First-principles data

ordered Sn$_{0.5}$Si$_{0.5}$SSe (C2), using the GeSiS$_2$Se$_2$ cell parameters
functional: r²SCAN
theoretical band gap: 2.1 eV